First-principles data

When an N vacancy near the interface of Si3N4 on the polar faces of GaN (0.8 Å into the GaN from interface 2, the N face, (000-1), of GaN against Si3N4, at a site bonded to 3 Ga + 1 Si) is calculated with DFT-HSE06 (remark: one site in one model; not converged with the cell's size; this method missed its lab check), the effective correlation energy U (charge 0) is -0.74 eV, the effective correlation energy U (charge -1) is 1.18 eV and the effective correlation energy U (charge -2) is 0.19 eV.

When a-In-Ga-Zn-O (In:Ga:Zn = 1:1:2) containing an O_i defect (where the defect of charge 0 is a peroxide species, first O coordinated to Ga at 1.89 and 1.97 Å, second to Zn at 2.10 Å and In at 2.14 Å) is calculated with DFT-HSE06 (remark: a learned potential made the glass; not checked against measurements, and a related check on crystals missed; a single hole may be bound too weakly; one site in one model; includes a lasting rearrangement of the glass; a lower form of another sort isn't counted), the effective correlation energy U is -1.01 eV.

We ran HSE06 (relaxed in HSE06) on N on O's site in amorphous In-Ga-Zn oxide (In:Ga:Zn = 5:1:3) (mean over sites) (remark: a learned potential made the glass; not checked against measurements, and a related check on crystals missed) and found that its effective correlation energy U is -0.03 eV.

When interstitial H near the a-HfO2/a-Al2O3 interface (z = 1.9 Å into a-Al2O3 (z = 0 at interface 1), nearest bonded atoms 1 O at q = +1 and 2 Al at q = -1) is calculated with DFT-r2SCAN (remark: one site in one model; the H stays a proton, with its electrons on the stack's own atoms; not converged with the cell's size; the same calculation in HSE06 missed its lab check), the effective correlation energy U (charge 0) is -2.99 eV.

When nitrogen incorporated in place of oxygen in an amorphous Ga-Zn-O network (Ga-to-Zn ratio of 5 to 1) (at the position of a host O atom formerly bound to Ga (1.84 Å), Ga (1.86 Å) and Ga (2.01 Å)) is calculated with DFT-r2SCAN (remark: a learned potential made the glass; not checked against measurements, and a related check on crystals missed; a single hole may be bound too weakly; one site in one model; may include the glass's own relaxation; includes a lasting rearrangement of the glass), the effective correlation energy U is 0.99 eV.

We ran HISS on Fe on Si's site near the interface of pseudomorphic Si0.75Ge0.25 on Si(001) (2.1 Å into the Si0.75Ge0.25 from interface 1, at a site bonded to 4 Si) (remark: one site in one model) and found that its effective correlation energy U (charge 0) is 0.33 eV and its effective correlation energy U (charge -1) is 0.67 eV.

We ran HISS on interstitial O near the interface of ZrO2/SiO2 on Si(001) (2.4 Å into the amorphous SiO2 from interface 3, the second interface of SiO2 with ZrO2, bonded to 2 Si at charge 0, bonded to 2 Si at charge -2) (remark: one site in one model; the defect moves or rebonds away from this site; not converged with the cell's size; the same calculation in HSE06 missed its lab check) and found that its effective correlation energy U (charge -1) is -1.29 eV.

When Sn on Zn's site near the interface of amorphous Al2O3 on amorphous InGaZn4O7 (0.3 Å into the amorphous Al2O3 from interface 2, at a site bonded to 3 O) is calculated with DFT-HSE06 (remark: one site in one model; this method missed its lab check), the effective correlation energy U (charge +1) is -0.41 eV.